First-principles data

At the r²SCAN level, SrPr2Si2S8 (Cc) shows a bulk modulus B0 of 44 GPa.
At the r²SCAN+rVV10 level, cubic dilithium sulfide shows a formation energy from the elements of -1.52 eV atom⁻¹. When it is measured, the formation enthalpy is -441.4 kJ/mol (298.15 K).
At the HSE06 level, CaMgTe2 (R-3m) shows a calculated band gap of 2.37 eV.
At the HSE06 level, K2Ag4S3 (C2/m) shows a calculated band gap of 0.96 eV.
At the r²SCAN level, SbB3O6 (C2) shows a modulus of rigidity of 40 GPa and a Young's modulus of elasticity of 98 GPa.
According to diffusion Monte Carlo on cohesion (with LDA's fixed nodes, against r²SCAN), Sr3Al3N5 (P-1) has a ΔE_coh (DMC − DFT) of -0.07 eV atom⁻¹.
According to a test of r²SCAN+U's magnetic order (no splitting calculated), Magnéli phase V5O9 (remark: not an altermagnet) has a mean altermagnetic spin-splitting energy calculated with the HSE06 hybrid functional of 0.000 eV.
At the r²SCAN level, MnNiSi2 (P2_1) shows a formation energy from the elements of -0.39 eV atom⁻¹.